Computed values

HISS predicts that substitutional N on an O site near the amorphous HfO₂/amorphous InGa₃Zn₂O₈ interface (interface 1, depth 2.3 Å into a-InGa₃Zn₂O₈, CN(Ga) = 2, CN(In) = 1) (remark: one site in one model; the glass itself may hold the carrier; includes a wider rearrangement of the stack; not converged with the cell's size; the same calculation in HSE06 missed its lab check) has a Fermi level above the amorphous InGa₃Zn₂O₈ VBM at which charge states 0 and -1 have equal formation energy of 3.49 eV.